Cu1 In1 Sn1 (C2/m, no. 12) was studied in r2SCAN, where its volume-normalized absorption cross section of a small nanosphere in water (400–700 nm) equals 8.4 μm²/μm³ and its volume-normalized absorption cross section of a small nanosphere in water (700–1350 nm) equals 1.8 μm²/μm³.
Zr2AlN (P63/mmc) was studied in r2SCAN, where its volume-normalized absorption cross section of a small nanosphere in water (400–700 nm) equals 13 μm²/μm³ and its volume-normalized absorption cross section of a small nanosphere in water (700–1350 nm) equals 5.7 μm²/μm³.
Al2 Ir3 Sr1 (P6/mmm, no. 191) was studied in r2SCAN, where its volume-normalized absorption cross section of a small nanosphere in water (400–700 nm) equals 25 μm²/μm³ and its volume-normalized absorption cross section of a small nanosphere in water (700–1350 nm) equals 3.3 μm²/μm³.
rammelsbergite (NiAs2) (Pnnm) was studied in r2SCAN, where its volume-normalized absorption cross section of a small nanosphere in water (400–700 nm) equals 8.9 μm²/μm³ and its volume-normalized absorption cross section of a small nanosphere in water (700–1350 nm) equals 3.6 μm²/μm³.
Au2 Sn1 Sr1 (P63/mmc, no. 194) was studied in r2SCAN, where its volume-normalized absorption cross section of a small nanosphere in water (400–700 nm) equals 25 μm²/μm³ and its volume-normalized absorption cross section of a small nanosphere in water (700–1350 nm) equals 3.6 μm²/μm³.
Ca2 Hf1 P4 Y1 (P2/m, no. 10) was studied in r2SCAN, where its volume-normalized absorption cross section of a small nanosphere in water (400–700 nm) equals 20 μm²/μm³ and its volume-normalized absorption cross section of a small nanosphere in water (700–1350 nm) equals 8.7 μm²/μm³.
Within r2SCAN, full-Heusler Ni2ZrSn is found to have a volume-normalized absorption cross section of a small nanosphere in water (400–700 nm) of 10 μm²/μm³ and a volume-normalized absorption cross section of a small nanosphere in water (700–1350 nm) of 6.5 μm²/μm³.
Mg1 Nb1 Pd4 (C2/m, no. 12) was studied in r2SCAN, where its volume-normalized absorption cross section of a small nanosphere in water (400–700 nm) equals 12 μm²/μm³ and its volume-normalized absorption cross section of a small nanosphere in water (700–1350 nm) equals 5.0 μm²/μm³.
Mg1 Pd2 Ta1 (P4/mmm, no. 123) was studied in r2SCAN, where its volume-normalized absorption cross section of a small nanosphere in water (400–700 nm) equals 22 μm²/μm³ and its volume-normalized absorption cross section of a small nanosphere in water (700–1350 nm) equals 4.2 μm²/μm³.
Ag5 In2 Mg1 (I4/mmm, no. 139) was studied in r2SCAN, where its volume-normalized absorption cross section of a small nanosphere in water (400–700 nm) equals 18 μm²/μm³ and its volume-normalized absorption cross section of a small nanosphere in water (700–1350 nm) equals 2.0 μm²/μm³.
Within r2SCAN, La3 Ni4 (Immm, no. 71) is found to have a volume-normalized absorption cross section of a small nanosphere in water (400–700 nm) of 14 μm²/μm³ and a volume-normalized absorption cross section of a small nanosphere in water (700–1350 nm) of 4.4 μm²/μm³.
La2RhGa3 (Fmmm) was studied in r2SCAN, where its volume-normalized absorption cross section of a small nanosphere in water (400–700 nm) equals 21 μm²/μm³ and its volume-normalized absorption cross section of a small nanosphere in water (700–1350 nm) equals 6.6 μm²/μm³.